Simulation summary

MnOF (space group Pm) by HSE06 -> calculated band gap 0.00 eV
Tl₂TcCl₆ (space group Fm-3m) by r2SCAN+rVV10 shifted to the HSE06 gap -> refractive index at long wavelengths 2.14, electronic permittivity 4.58, refractive index at 589 nm 2.24, Abbe number 13, onset of direct absorption at 1 per μm 3.11 eV, calculated onset above band gap 0.36 eV
Co8Ge (space group I4/mmm) by r²SCAN -> log moment slope with log volume 0.46, hydrostatic bulk modulus 187 GPa
C₁₀H₆CrO₅ (space group P-1) by r2SCAN + SOC -> valence spin splitting 0.00 meV, valence spin splitting coefficient α 0.00 eV Å, conduction spin splitting 0.00 meV, conduction spin splitting coefficient α 0.00 eV Å
Li4BiNiO6 (space group C2) by r2SCAN+U -> electron mass (at 11° from a) 3.5 m_e, electron mass (at 11° from the normal to the ab plane) 4.6 m_e, electron mass (along b) 5.7 m_e
CsCdPdF₅ (space group Imma) by r²SCAN -> electrons per atom (filled shells, Cs 5p) 6.0, band centre from the valence band top (filled shells, Cs 5p) -7.18 eV, electrons per atom (filled shells, Cd 4d) 9.9, band centre from the valence band top (filled shells, Cd 4d) -7.34 eV, electrons per atom (filled shells, Pd 4d) 8.4, band centre from the valence band top (filled shells, Pd 4d) -2.06 eV
ZrRh2Cu (space group Fm-3m) by r²SCAN -> volume 15.0 Å³ per atom
Y₂Co₁₂P₇ (space group P-6) by r²SCAN -> electrons per atom (filled shells, Y 4d) 2.5, band centre from the Fermi level (filled shells, Y 4d) -3.62 eV, electrons per atom (filled shells, Co 3d) 7.9, band centre from the Fermi level (filled shells, Co 3d) -2.39 eV, electrons per atom (filled shells, P 3p) 3.7, band centre from the Fermi level (filled shells, P 3p) -5.49 eV